DFT results

PBE predicts that the (100) surface of PtNiSi2 (space group Pmn21) (7.0 Å film) has a mean distance to the closest neighbouring atom of 2.322 angstrom, an extent of the slab's atomic coordinates along the surface normal of 5.288 angstrom and a shortest interatomic contact of 2.247 angstrom.

LDA gives the (001) surface plane of magnesium oxide MgO (10.4 Å thick) a mean distance to the closest neighbouring atom of 2.075 angstrom, an extent of the slab's atomic coordinates along the surface normal of 8.373 angstrom and a shortest interatomic contact of 2.067 angstrom.

r²SCAN gives the (001) surface plane of Zr₂TaC₂N (space group I4/mmm) (20.5 Å thick) a mean distance to the closest neighbouring atom of 2.206 angstrom, an extent of the slab's atomic coordinates along the surface normal of 18.11 angstrom and a shortest interatomic contact of 2.132 angstrom.

PBEsol predicts that a (112̄0)-oriented film of Li (approximately 8 Å thick, with Sc on the outermost Li sites) has a mean distance to the closest neighbouring atom of 2.984 angstrom, a thickness d from the bottommost to the topmost atom of 6.527 angstrom and a first-neighbor distance from a substitutional site to the film's host atoms of 3.052 angstrom.

PBEsol predicts that the (112̄0) surface plane of Hf₂P₂S (space group P3̄m1) (5.6 Å thick) has a mean distance to the closest neighbouring atom of 2.414 angstrom, an extent of the slab's atomic coordinates along the surface normal of 4.221 angstrom and a shortest interatomic contact of 2.249 angstrom.

PBEsol gives the (112̄0) surface plane of Al₂GaNP₂ (space group P3m1) (7.3 Å thick) a mean distance to the closest neighbouring atom of 2.097 angstrom, an extent of the slab's atomic coordinates along the surface normal of 6.303 angstrom and a shortest interatomic contact of 1.810 angstrom.

r2SCAN+D3(BJ) gives a 2D sheet of Sn₄TeS₃Se₄ (space group P3m1) (1-layer-thick film) a mean distance to the closest neighbouring atom of 2.656 angstrom, a thickness d from the bottommost to the topmost atom of 3.450 angstrom and an a of 7.589 angstrom.

PBEsol predicts that the (101̄0) surface plane of Co-Pd compound CoPd (space group R3̄m) (5.3 Å thick) has a mean distance to the closest neighbouring atom of 2.452 angstrom, an extent of the slab's atomic coordinates along the surface normal of 4.644 angstrom and a shortest interatomic contact of 2.367 angstrom.

PBEsol predicts that the (111) surface of VZn3 (space group Pm-3m) (4.3 Å film) has a mean distance to the closest neighbouring atom of 2.497 angstrom, an extent of the slab's atomic coordinates along the surface normal of 2.613 angstrom and a shortest interatomic contact of 2.497 angstrom.

PBEsol predicts that the (110) surface of HfTaC2 (space group P4/mmm) (6.8 Å film) has a mean distance to the closest neighbouring atom of 2.203 angstrom, an extent of the slab's atomic coordinates along the surface normal of 4.581 angstrom and a shortest interatomic contact of 2.087 angstrom.

PBEsol predicts that the (110) surface plane of ordered In₀.₅Ga₀.₅P (space group Pmn2₁) (10.7 Å thick) has a mean distance to the closest neighbouring atom of 2.407 angstrom, an extent of the slab's atomic coordinates along the surface normal of 9.850 angstrom and a shortest interatomic contact of 2.271 angstrom.

PBE predicts that the (100) surface plane of calcium manganese silicide CaMnSi (space group P4/nmm) (5.9 Å thick) has a mean distance to the closest neighbouring atom of 2.564 angstrom, an extent of the slab's atomic coordinates along the surface normal of 4.518 angstrom and a shortest interatomic contact of 2.323 angstrom.

PBE predicts that the (001) surface plane of B1 RbF (23.0 Å thick) has a mean distance to the closest neighbouring atom of 2.846 angstrom, an extent of the slab's atomic coordinates along the surface normal of 20.08 angstrom and a shortest interatomic contact of 2.811 angstrom.

PBEsol gives the (112̄0) surface plane of Ta₂CS (space group R3̄m) (8.1 Å thick) a mean distance to the closest neighbouring atom of 2.234 angstrom, an extent of the slab's atomic coordinates along the surface normal of 6.693 angstrom and a shortest interatomic contact of 2.088 angstrom.

PBEsol gives a (0001)-oriented film of Cu (approximately 8 Å thick, with Pd on the outermost Cu sites) a mean distance to the closest neighbouring atom of 2.519 angstrom, a thickness d from the bottommost to the topmost atom of 6.426 angstrom and a first-neighbor distance from a substitutional site to the film's host atoms of 2.628 angstrom.

LDA predicts that the (100) surface plane of barium manganese germanide BaMnGe (space group P4/nmm) (5.9 Å thick) (remark: doubtful: this method may have relaxed the cell to another structure than the given one) has a mean distance to the closest neighbouring atom of 2.624 angstrom, an extent of the slab's atomic coordinates along the surface normal of 5.059 angstrom and a shortest interatomic contact of 2.353 angstrom.

PBE+D3(BJ) predicts that a sheet of NbSnS2Se2 (space group Pm) (3 layers) has a mean distance to the closest neighbouring atom of 2.527 angstrom, a thickness d from the bottommost to the topmost atom of 14.64 angstrom and an avg. interlayer spacing of 5.811 angstrom.

PBE gives the (100) surface plane of Fe-Ni compound FeNi₄ (space group C2/m) (3.6 Å thick) a mean distance to the closest neighbouring atom of 2.397 angstrom, an extent of the slab's atomic coordinates along the surface normal of 2.562 angstrom and a shortest interatomic contact of 2.390 angstrom.

r2SCAN+rVV10 predicts that a sheet of ZrSnS4 (space group P2/m) (2 layers) has a mean distance to the closest neighbouring atom of 2.556 angstrom, a thickness d from the bottommost to the topmost atom of 8.855 angstrom and an avg. interlayer spacing of 5.938 angstrom.

PBE gives the (112̄0) surface plane of O3-NaTiO₂ (6.0 Å thick) a mean distance to the closest neighbouring atom of 2.042 angstrom, an extent of the slab's atomic coordinates along the surface normal of 5.045 angstrom and a shortest interatomic contact of 1.911 angstrom.

PBEsol gives the (001) surface plane of Ti-Al compound TiAl (space group C2/m) (13.0 Å thick) a mean distance to the closest neighbouring atom of 2.722 angstrom, an extent of the slab's atomic coordinates along the surface normal of 10.85 angstrom and a shortest interatomic contact of 2.704 angstrom.

PBEsol gives the (112̄0) surface plane of CdZnSSe (space group P3m1) (4.0 Å thick) a mean distance to the closest neighbouring atom of 2.328 angstrom, an extent of the slab's atomic coordinates along the surface normal of 2.417 angstrom and a shortest interatomic contact of 2.252 angstrom.

PBE predicts that the (110) surface plane of double perovskite Ba₂ZnMoO₆ (11.6 Å thick) has a mean distance to the closest neighbouring atom of 2.099 angstrom, an extent of the slab's atomic coordinates along the surface normal of 11.21 angstrom and a shortest interatomic contact of 1.776 angstrom.

PBEsol gives the (110) surface plane of Ti-Ru-Ni-Al compound TiRuNiAl (space group P4mm) (6.4 Å thick) a mean distance to the closest neighbouring atom of 2.491 angstrom, an extent of the slab's atomic coordinates along the surface normal of 4.397 angstrom and a shortest interatomic contact of 2.392 angstrom.

PBEsol predicts that the (112̄0) surface plane of Al₂GaP₂As (space group P3m1) (3.9 Å thick) has a mean distance to the closest neighbouring atom of 2.315 angstrom, an extent of the slab's atomic coordinates along the surface normal of 2.584 angstrom and a shortest interatomic contact of 2.293 angstrom.

PBE predicts that the (11-20) surface of Sc2CSe (space group R-3m) (5.3 Å film) has a mean distance to the closest neighbouring atom of 2.344 angstrom, an extent of the slab's atomic coordinates along the surface normal of 4.225 angstrom and a shortest interatomic contact of 2.135 angstrom.

PBEsol gives the (11-20) surface of CuZnS2 (space group P3m1) (5.5 Å film) a mean distance to the closest neighbouring atom of 2.214 angstrom, an extent of the slab's atomic coordinates along the surface normal of 4.063 angstrom and a shortest interatomic contact of 2.175 angstrom.

PBEsol predicts that the (001) surface of β-tin Si (space group I41/amd) (7.2 Å film) has a mean distance to the closest neighbouring atom of 2.435 angstrom, an extent of the slab's atomic coordinates along the surface normal of 6.450 angstrom and a shortest interatomic contact of 2.409 angstrom.

PBEsol predicts that the (100) surface plane of Cr-Co-Cu compound CrCoCu (space group Imm2) (3.7 Å thick) (remark: doubtful) has a mean distance to the closest neighbouring atom of 2.219 angstrom, an extent of the slab's atomic coordinates along the surface normal of 2.604 angstrom and a shortest interatomic contact of 1.856 angstrom.

PBEsol gives the (112̄0) surface plane of rhombohedral perovskite BiAlO₃ (5.4 Å thick) a mean distance to the closest neighbouring atom of 1.866 angstrom, an extent of the slab's atomic coordinates along the surface normal of 3.821 angstrom and a shortest interatomic contact of 1.753 angstrom.

PBE gives the (010) surface of GaAl3 (space group C2/m) (11.7 Å film) a mean distance to the closest neighbouring atom of 2.818 angstrom, an extent of the slab's atomic coordinates along the surface normal of 10.25 angstrom and a shortest interatomic contact of 2.771 angstrom.

PBE predicts that the (100) surface plane of ordered Hf₀.₅Zr₀.₅Si (space group P2₁/m) (15.9 Å thick) has a mean distance to the closest neighbouring atom of 2.613 angstrom, an extent of the slab's atomic coordinates along the surface normal of 14.36 angstrom and a shortest interatomic contact of 2.474 angstrom.